Calculated properties

When monoclinic rubidium iron vanadium oxide Rb2FeVO5 (P2_1, No. 4) is calculated with HSE06, the maximum local magnetic moment is 3.72 μB, the Js is 0.00 T and the E(lowest non-FM order) − E(FM) is -204 meV per magnetic atom.